α-cristobalite SiO2(101) surface with 4.9 single silanol groups per nm², band of the Si-O stretch of OH bonded to Si (mixed with the motion of the slab's own bonds; the higher in wavenumber of 2 such; one mode per cell) at the reacting site after the step O-H* + SiMe2(NMe2)2 → O-SiMe(NMe2)2* + CH4, in-plane cell area of 1.6 nm² | r2SCAN+rVV10 (remark: not checked against measurements; the product may have lower forms) | infrared intensity per cell for polarization perpendicular to the surface: 78 km/mol
tetragonal BaTiO3 (P4mm), zinc-for-barium substitution (ZnBa) | hybrid DFT (HSE06) (remark: the perfect host is probably unstable at 0 K; a charge may not be stable; the carriers may be the host's own) | maximum stable charge state: 4 e
Ir (Fm-3m), W on Ir's site at the 1/2⟨110⟩ 60° dislocation, dislocation with b = 1/2⟨110⟩ lying along ⟨110⟩ in the (111) slip plane, defect–image distance 8.1 Å along the line | r2SCAN on PBEsol geometries (remark: this method missed its lab check in other metals) | E_b to the dislocation, positive if attractive: 0.34 eV
bixbyite In2O3 (Ia-3), Mg on In's site, charge 0, spin 1/2, on the In site with 6 O at a mean 2.19 Å, about C2 symmetry, nucleus: In with 6 O at 2.12 to 2.24 Å, 4.45 Å from the atom with the most spin, mean of 2 alike | r2SCAN on HSE06 geometries (remark: a lower, rearranged state exists; the isotropic part lacks core polarization) | isotropic hyperfine coupling constant a_iso for ¹¹⁵In: -10.1 MHz | ¹¹⁵In dipolar hyperfine coupling T (A∥ = A_iso + 2T): 0.21 MHz
β-Si3N4(0001) slab terminated by 6.0 NH2 and 6.0 NH per square nanometer of surface, C atom (in C5H15N2Si; bonded to 3 H and N; one of 4 alike) of the adsorbed product of the step N-H* + SiMe2(NMe2)2 → N-SiMe(NMe2)2* + CH4, adsorbed at an areal density of 0.67/nm² | r2SCAN+rVV10 (remark: the product may have lower forms) | d_min(C–H): 1.09 Å | maximum C–H bond length: 1.10 Å | bond distance R(C–N): 1.45 Å | vertical distance above the highest heavy atom of the adsorbate-free surface: 2.4 Å
the Σ17 (334)[1-10] symmetric tilt grain boundary in CsCl-type RhAl | PBEsol + Landauer transport (remark: the same calculation in r2SCAN missed its lab check on pure metals' clean boundaries; a lower structure may exist) | area-normalized resistance: 2.92 fΩ m² | mean electron reflectivity: 55.7 % | Landauer conductance per unit area: 0.1906 ×10¹⁵ S/m²
Mo(N(CH3)2)2 adsorbed on Mo(111) | rev-vdW-DF2 | Bader charge on the adsorbate (net): -0.49 e | adsorption-induced work function change at a coverage of one adsorbate per 1.2 nm²: -0.61 eV | harmonic ν_max of the adsorbate: 2995 cm-1
polar Pca2₁ Hf0.5Zr0.5O2 containing Mg on 3.12% of cation sites together with compensating O-site vacancies on 1.56% of O sites, (111) thin film under -3% epitaxial strain, equal biaxial, one Zr16Hf15MgO63 SQS supercell, single-domain, Cartesian 1 along the longest lattice vector of the polar cell, 3 along +P with fluorite as the zero of polarization | DFT (LDA) (remark: not checked against measurements) | e33: -2.52 C/m2 | e31: -0.66 C/m2 | e32: -1.84 C/m2 | e15: -0.07 C/m2 | e24: 0.84 C/m2
wurtzite GaN with Ca on 4.17% of the cation sites and Si on 4.17% of the cation sites, stress-free, one quasi-random Ga44Ca2Si2N48 cell, single domain | DFT-PBEsol (remark: not checked against measurements) | e33: 0.78 C/m2 | e31: -0.42 C/m2 | e15: -0.31 C/m2 | e31,eff of a substrate-clamped thin film: -0.64 C/m2
otherwise H-covered Si(110), band of the Si-H stretch of SiH bonded to Ge (one mode per cell) at the reacting site after the step SiH3* → SiH* + H2(g) (at two bonded surface atoms (Ge-SiH3 and Ge-H)), 1.3 nm² cell | r2SCAN+rVV10 (remark: not checked against measurements; this method's intensities are noisy on Si and Ge, and weak ones by twofold or more; the product may have lower forms) | infrared intensity per cell for polarization perpendicular to the surface: 7.4 km/mol
TiF4/Al(CH3)3 thermal ALD of Al3Ti (TiF4 dosed first) on Al-terminated Al3Ti(110), doses: 10 Pa for 2 s then 100 Pa for 10 s, with 5 s purges | a mean-field microkinetic model on rev-vdW-DF2 (worse than guessing on published processes) (remark: this model missed its lab check; saturation is unsure, as dense layers rebuild the surface; no growth of Al3Ti, with solid C favoured; that may be false, as this functional puts deposition too far uphill; not yet steady; the outcome rests on a by-product's vapour pressure, which is very unsure) | net Al gain per ALD cycle at a substrate temperature of 300 °C: 0.00 atoms/nm² | net Ti gain per ALD cycle at a substrate temperature of 300 °C: 0.00 atoms/nm²
InGaZnO4 (P2/m), Os on Ga's site, with its cations ordered, net spin 1 μB at charge +2 and 0 μB at charge +1 | hybrid DFT (HSE06) (remark: the spin is unsure; such values missed their lab check) | ΔE_rel at q = +2, initial geometry q = +1: 0.92 eV | Huang–Rhys factor S for relaxation in charge state +2 from the geometry of charge state +1: 22 | effective phonon energy at charge +2, +2/+1 configuration coordinate: 37 meV | ΔE_rel at q = +1, initial geometry q = +2: 0.93 eV | Huang–Rhys factor S for relaxation in charge state +1 from the geometry of charge state +2: 22 | effective phonon energy at charge +1, +2/+1 configuration coordinate: 36 meV
first activated complex formed as HF splits the yttrium–oxygen bond of YCl2(H2O)-OY(OH)2(H2O) (a cluster mimicking Y2O3) in aqueous solution, 3 further explicit waters, etchant at 1 mol/L, a path on which the metal first binds the new group; at this point: Y-F forms | ωB97M-V/SMD//B3LYP-D4 | Y-O WBO (bond to leaving group): 0.47 | q_IAO(central Y): 1.25 e | IAO charge on the leaving O: -0.82 e | Wiberg bond order of the Y–F bond being formed: 0.10
reaction Ti(CH3)Cp2* → TiCp2* + CH3* on Si-terminated C54-TiSi2(111) | optB88-vdW//rev-vdW-DF2 (remark: this method puts whole depositions too far uphill) | Δ_rE for separately adsorbed species: -0.10 eV
gas-phase dissociative ionization e⁻ + TaCl4(SMe) → TaCl3(SMe)⁺ + Cl + 2 e⁻ | ωB97M-V//ωB97X-D3(BJ) (remark: not checked against measurements) | thermochemical reaction threshold ΔE(0 K): 10.54 eV
amorphous Ga2O3, Ga atom (with a share of the trapped electrons; neighbours O at 1.84, 1.89 and 1.93 Å; nearest metal Ga at 2.49 Å; 1.61 Å from the defect) at an O vacancy (charge 0; the missing O was bonded to 3 Ga; nearest metals Ga at 1.6 Å, Ga at 1.6 Å, Ga at 3.0 Å, Ga at 3.1 Å and Ga at 3.8 Å) | HSE06 ΔSCF on r2SCAN geometries (remark: not checked against measurements; a learned potential made the glass) | Ga 2p chemical shift in binding energy, referenced to the average of all Ga sites in the defect-free film: -0.41 eV
a-TiO2 (4.1 OH/nm²), reaction O-H* + Hf(MeCp)2Me(OMe) → O-Hf(MeCp)2Me* + MeOH (Hf(MeCp)2Me(OMe) = methoxo(methyl)bis(methylcyclopentadienyl)hafnium), A = 1.46 nm² per cell | rev-vdW-DF2//r2SCAN+rVV10 (remark: not checked against measurements; one patch of a glass that a learned potential made) | E(adsorbed products) − E(separated reactants): -1.22 eV | ΔE_r for non-interacting reactants going to non-interacting products: -1.00 eV | by-product desorption energy: 0.22 eV
[In(C2H3N3)(OH)(H2O)4]²⁺ dissolved in water, octahedral, singlet, ligand bound by 1 ring N, protonated at ring N; ligand, in any protonation state: 1,2,4-triazole | ωB97M-V/SMD//B3LYP-D4 with no outer waters | WBI(In–N_ring): 0.37 | Wiberg index for the indium–hydroxide bond: 0.61 | WBI(In–OH₂): 0.28
regular Al-Sn bond near the interface of amorphous Al2O3 on SnO(001), 0.7 Å into the SnO from interface 1, total charge 0, reaction: Al-Sn + H2O → Al-OH + H-Sn | HISS + transition-state theory with a kT/h prefactor (remark: one path at one site in one model; an end point may not be fully relaxed; the reactants have a lower arrangement; not checked against measurements) | order of magnitude, log10(k/s⁻¹), of the forward rate with zero-point vibrational energy correction at 125 °C: -12.2 | order of magnitude, log10(k/s⁻¹), of the forward rate with zero-point vibrational energy correction at 400 °C: -1.7
vacant O site in amorphous In–Ga–Zn oxide (In:Ga:Zn = 5:1:3), model 3 (168 atoms/cell) | DD-PBE0 + transition-state theory with r2SCAN prefactors (remark: a learned potential made the glass; not checked against measurements) | log10(D [cm²/s]) (q = +2, T = 100 °C): -22.2 | log10(D [cm²/s]) (q = +2, T = 200 °C): -17.5 | log10(D [cm²/s]) (q = +2, T = 300 °C): -14.5 | log10(D [cm²/s]) (q = +2, T = 400 °C): -12.4
amorphous-phase HfO2, θ(F) = 6.7 nm⁻², reaction Hf(C2H5)* + F* + Zn(C2H5)2(g) → Hf(C2H5)2* + ZnF(C2H5)(g) at a top Hf atom (originally bonded to 5 F and 1 O), surface area of 1.19 nm² per cell | RPBE//r2SCAN+rVV10 (remark: not checked against measurements; a state may be metastable; one patch of a glass that a learned potential made; the surface is metastable, as it has a lower form) | ligand uptake energy (negative = exothermic): 1.76 eV
NH3-mediated Si–O bond hydrolysis in Si(OSiH3)2(OH)–OSiH3 (SiO2 cluster model) in water, with 3 extra explicit water molecules and 1 M etchant, via an associative route | ωB97M-V/SMD//B3LYP-D4 (remark: this method missed its lab check; the change with temperature is unreliable) | Gibbs free energy of activation ΔG‡ at 80 °C for the greatest climb from the reactants or any previously reached minimum: 71.0 kJ mol⁻¹ | per-bond log10 TST rate (rate in s⁻¹) for 1 M etchant at T = 80 °C: 2.4
gaseous ReOF5⁺, doublet, cation of: pentafluorooxorhenium | ωB97X-D3(BJ) | zero-point vibrational energy (ZPVE): 0.414 eV | harmonic wavenumber of the lowest-frequency vibration: 98 cm-1 | highest harmonic frequency: 1197 cm-1
gaseous MgMeCl⁻, doublet, anion of: chloro(methyl)magnesium | ωB97X-D3(BJ) | Hirshfeld atomic charge of Mg: -0.01 e | sum of Hirshfeld atomic charges over the CH3 ligand: -0.47 e | Hirshfeld atomic charge of Cl: -0.52 e | unpaired spin population on magnesium from Hirshfeld analysis: 0.83 | Hirshfeld spin population on the methyl ligand: 0.12 | unpaired spin population on chlorine from Hirshfeld analysis: 0.05
reaction Ti(HN(CH3)2)(N(CH3)2)2Cp(NH)* → Ti(N(CH3)2)2Cp(NH)* + HN(CH3)2* on N/Ti-terminated TiN(100) | r2SCAN+rVV10//rev-vdW-DF2 (remark: the same calculation in rev-vdW-DF2 missed its lab check; the barrier may be far too high, as the path may not begin at the reactant's lowest pose) | activation energy from the adsorbed reactant: 1.51 eV
a C dangling bond (backed by three Si) near the interface of Al2O3 on 4H-SiC(0001), 1.0 Å into the 4H-SiC from interface 2, the C face, (000-1), of 4H-SiC against Al2O3, total charge +1, reaction: among the atoms of C-H + H in a bond of the channel, a step that breaks C-Si, C-H and Si-H and forms C-H, C-Si and O-Al | hybrid DFT (HSE06) (remark: one path at one site in one model; this method missed its lab check) | reaction energy, ΔE: 0.45 eV
Nb adatom on (001)-oriented D022 Al3Nb with an outermost layer of Al, bulk-truncated surface, most stable termination | RPBE (remark: the same calculation in r2SCAN missed its lab check on pure metals' adatoms; its lowest form is Nb on Al's site plus Al adatom; uses lower magnetic states in which it wasn't relaxed; this ideal face wouldn't be stable in equilibrium) | migration energy E_m: 2.23 eV | E_f + E_m, stoichiometric, 300 °C: 3.20 eV | saddle-point energy relative to the unreconstructed defect: 0.87 eV
attack by H2O2, with retention of its O–O bond, that ruptures the In–O bond of an In(OH)2(H2O)-OIn(OH)2(H2O) cluster representing In2O3 in aqueous medium, explicit solvation by 3 further H2O, 1 mol dm⁻³ etchant, mechanism in which the metal first coordinates the new ligand | ωB97M-V/SMD//B3LYP-D4 (remark: this method missed its lab check; includes the metal's uptake of water; the metal may hold too few waters; forms with a further bridge, which can be much lower, were left out) | electronic energy change from the isolated reactants to the product complex: -71.0 kJ mol⁻¹
gaseous RhOI2, name: diiodooxorhodium | binary-encounter-Bethe (BEB) theory on Hartree-Fock orbitals with an ωB97M-V threshold (remark: not checked against measurements; Hartree-Fock's electronic state may differ from DFT's) | total cross section for ionization by electron impact at 70 eV: 15.1 Å² | total cross section for ionization by electron impact at 100 eV: 14.3 Å² | total cross section for ionization by electron impact at 200 eV: 11.1 Å² | total cross section for ionization by electron impact at 500 eV: 6.50 Å² | total cross section for ionization by electron impact at 1000 eV: 3.93 Å²
a free-standing (-101) film of 8 cation layers cut from monoclinic (P21/c) ZrO2, with 3 × (O replaced by NH) on each face per 35 Å² cell | r2SCAN+rVV10 (remark: not checked against measurements) | ECoN in cation layer 1 from the surface (mean of both sides): 5.8 | ECoN in cation layer 2 from the surface (mean of both sides): 6.7 | ECoN in cation layer 3 from the surface (mean of both sides): 6.75 | ECoN in cation layer 4 from the surface (mean of both sides): 6.7
non-crystalline In–Ga–Zn oxide with [In]:[Ga]:[Zn] = 1:1:2, O atom (bonded to 2 Ga and 1 Zn; 1.94 Å from the defect) at interstitial H (charge -1; as a hydroxyl; nearest metals Zn at 2.4 Å, Ga at 2.6 Å, Ga at 2.7 Å, Zn at 3.0 Å and Ga at 3.0 Å) | LAK on r2SCAN geometries (remark: such values missed their lab check; a learned potential made the glass; metals trap two of the electrons, and in HSE06 such forms are almost never as stable as charge +1) | C_Q (e²qQ/h) of ¹⁷O: -3.38 MHz
SiO2/Si(110) interface, Si dangling bond (backed by three Si, a centre of the Pb family) with added H near the interface, Si side of interface 2, d = 0.9 Å | HISS (remark: one site in one model; a lower structure may be missing; the same calculation in HSE06 missed its lab check) | reaction energy ΔE for passivation with a reservoir of H2 molecules (Fermi level in the middle of the silicon band gap, negative when exothermic): -1.11 eV